First-principles data

elementary step *HCl → *Cl + *H on the Al-terminated (001) surface of θ-phase CuAl₂ by harmonic transition-state theory on RPBE//rev-vdW-DF2 -> decadic logarithm of the forward rate coefficient in s⁻¹ at 200 °C 11.0, decadic logarithm of the forward rate coefficient in s⁻¹ at 300 °C 11.2, decadic logarithm of the forward rate coefficient in s⁻¹ at 400 °C 11.3, log10 k_b (s⁻¹ per site, unit coverages) at 300 °C -0.1, log10 of the reactive uptake coefficient per gas-surface collision at T = 300 °C -2.6
decomposition of surface-bound CH₂CHC to surface-bound CHCHC and hydrogen adatom on Mo(321) by harmonic transition-state theory on RPBE//rev-vdW-DF2 -> decadic logarithm of the forward rate coefficient in s⁻¹ at 200 °C 7.7, decadic logarithm of the forward rate coefficient in s⁻¹ at 300 °C 8.6, decadic logarithm of the forward rate coefficient in s⁻¹ at 400 °C 9.3, log10 k_b (s⁻¹ per site, unit coverages) at 300 °C 4.1